ωB97M-V without VV10//ωB97X-D3(BJ) predicts that gaseous Mg(allyl) (name: (allyl)magnesium) (remark: not checked against measurements) has an orientationally averaged static electronic polarizability of 13.3 Å^3.

ωB97M-V//PBE0-D3(BJ) predicts that the gas-phase reaction GaCl2(NHEt) → GaCl2(NH2) + C2H4 (remark: not checked against measurements) has a one-step enthalpic barrier at 298 K of 317.6 kJ mol⁻¹, a ΔG^‡ for one step at 298 K, 1 bar of 318 kJ mol⁻¹, a ΔG^‡ for one step at 500 K, 1 bar of 318 kJ mol⁻¹ and a ΔG^‡ for one step at 700 K, 1 bar of 318 kJ mol⁻¹.

r2SCAN meta-GGA gives a Ga atom (bonded to 4 O at 1.80 to 1.85 Å) in amorphous In-Ga-Zn oxide (In:Ga:Zn = 1:3:2) (defect-free, quenched sample 7) (remark: such values missed their lab check; a learned potential made the glass) a ⁷¹Ga quadrupole coupling constant (C_Q) of -9.0 MHz and a quadrupolar asymmetry parameter ηQ of 0.66.

CCSD(T)//ωB97X-D3(BJ) predicts that the gas-phase dissociative ionization e⁻ + BCl3(SMe2) → BCl3⁺ + Me2S + 2 e⁻ (remark: not checked against measurements) has a minimum energy thermochemically required for the reaction at 0 K of 12.20 eV.

optB88-vdW//rev-vdW-DF2 predicts that the reaction CCCCC* → CCCC* + C* on Si-terminated C54-TiSi2(111) (remark: the same calculation in rev-vdW-DF2 missed its lab check; the surface itself rearranges; the barrier may be too low, as DFT didn't follow the whole path) has an ETS − EIS, with the adsorbed reactant as initial state of 1.35 eV.

r²SCAN with semicore states gives a Zn atom (bonded to 4 O at 1.93 to 2.05 Å) (the lower in coupling of 2 such) in amorphous Ga-Zn oxide (Ga:Zn = 1:5) (defect-free, quenched sample 2) (remark: such values missed their lab check; a learned potential made the glass) a ⁶⁷Zn C_Q of 21.7 MHz.

r²SCAN with semicore states gives a Zn atom (bonded to 4 O at 1.92 to 2.06 Å) in low-density amorphous InGaZnO4 (5.24 g/cm³) (pristine, quenched model 2) (remark: such values missed their lab check; a learned potential made the glass) a ⁶⁷Zn C_Q of -26.9 MHz.

LAK on r²SCAN geometries gives an In atom (bonded to 5 O; 2.90 Å from the defect) at interstitial H (charge -1; as H on metal; nearest metals Ga at 1.5 Å, In at 2.3 Å, In at 2.9 Å, In at 3.1 Å and In at 3.3 Å) in In-Ga-Zn oxide (amorphous, 2:1:1 metal atomic ratio) (remark: such values missed their lab check, which had only other elements; a learned potential made the glass; usually not the lowest form at this charge; includes a lasting rearrangement of the glass) a ¹¹⁵In nuclear quadrupole coupling constant (C_Q) of 215 MHz.

DFT (PBEsol) predicts that Co (P63/mmc) (in compression along [10-10], other stresses relaxed) has a shortest interatomic distance d(Co–Co) at the highest stress for pairs that were neighbours before straining of 2.35 angstrom and a longest Co–Co bond length at peak stress (bonds as defined in the unstrained crystal) of 2.62 angstrom.

rev-vdW-DF2 predicts that one S-for-Si substitution 2.5 Å deep in tetragonal MoSi2(112) with Si termination (remark: this method missed its lab check on pure metals) has a S_Si defect formation energy with chemical potentials from gas-phase H2S minus H2 for S and the elemental solid for Si of 0.62 eV and an energy change on moving the impurity to this site from an equivalent site 4.4 Å below the surface of -0.09 eV.

HSE06 hybrid DFT gives diffusion of the interstitial H along the Σ5 (001) twist grain boundary in diamond-cubic Si (defect charge state 0) (remark: not checked against measurements) a segregation energy ΔE_seg measured from the same defect in the bulk Si lattice (negative = attractive) of -0.72 eV.

HSE06+rVV10 on r²SCAN+rVV10 geometries gives single Ir atom on free-standing monolayer 1H-WS2 with one S of the top layer substituted by O (where the adatom comes to rest from above, 2D periodic sheet model with 81 atoms) an E_HOMO vs. vacuum level on the side with the atom of -5.67 eV and an energy of the lowest unoccupied state referenced to the atom-side vacuum level of -4.42 eV.

transition-state theory on rev-vdW-DF2//r²SCAN+rVV10 predicts that the reaction O-H* + MoCl5 → O-MoCl4* + HCl at a full inhibitor layer of (3-aminopropyl)triethoxysilane (bound by APTES + H* → SiC7H18NO2* + C2H6O; 1.4 per nm²), less one molecule per cell, on amorphous SiO2 with 4.1 OH per nm² (1.45 nm² cell, gas at 10 Pa) (remark: not checked against measurements; an unconfirmed saddle; one patch of a glass that a learned potential made; the slab has a lower form; with estimated vibrations) has an Arrhenius activation energy of the surface reaction starting from the adsorbed state at 400 °C of 1.03 eV, a log10 of the first-order rate constant for reaction of the adsorbed species, in s⁻¹, at 400 °C of 5.5, a common logarithm of the rate coefficient for the reverse process (per second) at 400 °C of 9.1 and a log10 of the reactive uptake coefficient at 400 °C of -3.0.

ωB97M-V without VV10//ωB97X-D3(BJ) predicts that gaseous VI4 (name: vanadium tetraiodide) has a molecular dipole moment of 0.00 D.

r2SCAN meta-GGA predicts that an O atom (bonded to 1 In, 1 Ga and 1 Zn; 3.47 Å from the defect) at an O vacancy holding two H (charge +2; as one H on metal and a hydroxyl; the missing O was bonded to 2 In and 1 Zn; nearest metals In at 1.9 Å, Zn at 2.3 Å, In at 2.6 Å, Ga at 2.9 Å and Ga at 3.3 Å) in In-Ga-Zn oxide (amorphous, 3:2:1 metal atomic ratio) (remark: such values missed their lab check; a learned potential made the glass) has a C_Q(¹⁷O) of 3.32 MHz and a quadrupolar asymmetry parameter ηQ of 0.45.

harmonic transition-state theory on optB88-vdW//rev-vdW-DF2 gives the elementary step NH3* + F* → NH2* + HF* on Ir(111) (remark: the same calculation in rev-vdW-DF2 missed its lab check on barriers; a lower minimum lies just before the saddle) a log10 of the site-normalized forward rate constant in s⁻¹ at unit coverages, 200 °C of 5.0, a log10 of the site-normalized forward rate constant in s⁻¹ at unit coverages, 300 °C of 6.4 and a log10 of the site-normalized forward rate constant in s⁻¹ at unit coverages, 400 °C of 7.5.